DFT results

At the r2SCAN+rVV10 level, a surface Hf atom (bonded to 6 O; 0.8 Å below the adsorbate-free surface's top heavy atom) beside intact adsorbed acetic acid on clean m-HfO2(001) (coverage 0.95 × 10¹⁴ cm⁻²) (remark: the surface is metastable, as it has a lower form; at best metastable, as a reacted form is lower; a bond of the surface opens) shows a shortest bond length Hf-O of 2.03 Å and a longest bond length Hf-O of 2.21 Å.